Calculated properties

Rh2Ti (space group #194) / r2SCAN / enthalpy of formation: -0.75 eV per atom
luzonite-type In0.25Ga0.75As / PBEsol0 / calculated band gap: 1.65 eV; vs measured: In0.25Ga0.75As (alloy, F-43m): band gap 1.18 eV (film, strained on GaAs, optical measurement)
CuSrSF (space group #129) / r2SCAN / Voigt–Reuss–Hill shear modulus: 37.94 GPa / Young's modulus (Voigt–Reuss–Hill average): 97.34 GPa / elastic stiffness constant C11: 143.4 GPa / elastic stiffness constant C12: 34.12 GPa / elastic stiffness constant C13: 53.44 GPa
Zn2Pt4YCa (space group #187) / HSE06 / enthalpy of formation: -0.93 eV per atom
SnCuPdAg (space group #119) / MACE-MPA-0 (machine-learned potential) / elastic stiffness constant C44: 36.88 GPa / νH: 0.377 / longitudinal wave velocity of the polycrystalline aggregate: 3.692 km s⁻¹ / polycrystalline shear wave velocity: 1.640 km s⁻¹ / Debye characteristic temperature from elastic data: 216.0 K
W4C3 (space group #65) / HSE06 / density of electronic states g(E) within roughly 0.2 eV on either side of the Fermi level: 0.280 states/eV per atom
Li2Au4YLa5 (space group #107) / r2SCAN / density of electronic states g(E) within roughly 0.4 eV on either side of the Fermi level: 0.918 states/eV per atom
Ba3S2Se (space group #164) / HSE06+BSE / BSE refractive index at 589 nm: 2.503
ordered In0.2Al0.8As0.4Sb0.6 (space group #8), under uniaxial strain of -1% in the [010] direction / r2SCAN / lowest q = 0 optical phonon frequency ν_opt (minus sign if imaginary): 44.74 cm^-1
RuTa2 (space group #123) / WC / density of electronic states g(E) within roughly 0.2 eV on either side of the Fermi level: 0.828 states/eV per atom
TaNbSi3As (space group Cm) / AM05 / density of electronic states g(E) within roughly 0.2 eV on either side of the Fermi level: 0.578 states/eV per atom
SiSTe (space group #166), (0001) in-plane biaxial strain of +0.75% / r2SCAN+D3(BJ) / density of electronic states g(E) within roughly 0.2 eV on either side of the Fermi level: 0.320 states/eV per atom / elastic strain energy: 1.298 meV/atom / ⟨σ∥⟩ (tension positive): 1.262 GPa